According to r²SCAN, the Ti-Nb-Ru compound Ti$_{6}$NbRu$_{5}$ in Immm has a Bader partial charge averaged over Ti sites of 1.33 e, a Bader partial charge averaged over Nb sites of -0.17 e and a Bader partial charge averaged over Ru sites of -1.56 e.
At the r²SCAN level, Sr3Mg2Sn4 in C2/m shows a C$_{11}$ of 57.0 GPa, a C$_{12}$ of 31.0 GPa, a C$_{13}$ of 16.7 GPa, a C$_{22}$ of 84.5 GPa, a C$_{23}$ of 13.9 GPa and a C$_{33}$ of 85.8 GPa.
At the r2SCAN with spin–orbit coupling level, the Ni-Ir-Pt compound Ni$_{2}$IrPt$_{2}$ in R-3m shows a magnetic anisotropy energy density of 6.40 MJ/m³, a magnetocrystalline anisotropy energy of 0.90 meV per magnetic atom, a magnetic anisotropy field H$_{K}$ of 30 T, a dimensionless magnetic hardness (κ) of 5.30, a theoretical maximum energy product of 57 kJ/m³ and a spin magnetization of 0.54 T.
According to r²SCAN, NbCoIr2 in Cmcm has a bulk modulus K of 276 GPa.
At the r²SCAN level, the Fe-Rh-Ir compound FeRh$_{3}$Ir$_{12}$ in P4/mmm shows a Bader volume averaged over Fe sites of 9.1 Å^3, a Bader volume averaged over Rh sites of 12.6 Å^3 and a Bader volume averaged over Ir sites of 14.8 Å^3.
At the r²SCAN level, the V-Fe-Ga compound V$_{12}$FeGa$_{3}$ in Pmmm shows an E$_{form}$ of -0.20 eV per atom.
According to r²SCAN, the Y-Mg-Bi compound Y$_{4}$Mg$_{3}$Bi in R-3m has an electric field gradient V$_{zz}$ at Bi of -6.26 ×10²¹ V/m², an asymmetry parameter of the electric field gradient at Bi of 0.00, an absolute value of eQV_zz/h at the bismuth nucleus of 63.9 MHz and a highest Bi NQR frequency of 10.7 MHz.
At the r²SCAN level, yttrium magnesium boride (YMgB$_{14}$) in Imma shows an intraband plasma frequency of 2.61 eV, an rms electron group velocity at E$_{F}$ of 4.39 ×10⁵ m/s, a resistivity–mean free path product (ρλ) of 33.7 ×10⁻¹⁶ Ω m², a minimum unscreened plasma frequency of 1.83 eV, a largest principal plasma frequency of 3.20 eV and a ρ$_{0λ}$ along the best axis of 22.3 ×10⁻¹⁶ Ω m².
At the r²SCAN level, the V-Co-Pd compound V$_{2}$CoPd$_{6}$ in Fmmm shows a μ_V of 1.55 μ_B and a μ_Co of -2.03 μ_B.
At the r²SCAN level, Li4AlRh3O8 in R-3m shows a Bader volume averaged over Li sites of 3.0 Å^3, a Bader volume averaged over Al sites of 3.2 Å^3, a Bader volume averaged over Rh sites of 11.6 Å^3 and a Bader volume averaged over O sites of 11.9 Å^3.
At the HSE06 level, Cu2WSe4 in P-42m shows a calculated E$_{g}$ (direct) of 2.13 eV, a calculated E$_{gap}$ with SO coupling of 1.60 eV and a calculated smallest direct gap including spin–orbit coupling (SOC) of 2.12 eV.
According to r²SCAN, yttrium niobium boride (YNbB$_{4}$) in P6/mmm has a Bader partial charge averaged over Y sites of 1.45 e, a Bader partial charge averaged over Nb sites of 1.50 e and a Bader partial charge averaged over B sites of -0.74 e.
According to r²SCAN, CaY5S6 in C2/m has a shear elastic modulus of 51.1 GPa, a Young's modulus E of 129 GPa, a ν of 0.27, a D$_{calc}$ of 4.40 g/cm3, a bulk modulus (K) of 93.1 GPa and an elastic anisotropy index Aᵁ of 1.7.
At the r²SCAN level, Cs3RbRu2O8 in P-3m1 shows an E$_{form}$ of -1.49 eV per atom.
According to HSE06, rubidium sulfide (RbS$_{3}$) in P-1 has a calculated electronic band gap of 1.48 eV.
At the r2SCAN+rVV10 level, CeTeSe in Immm shows a worst-axis ρ$_{0λ}$ of 388 ×10⁻¹⁶ Ω m² and a current spin polarization of -55 %.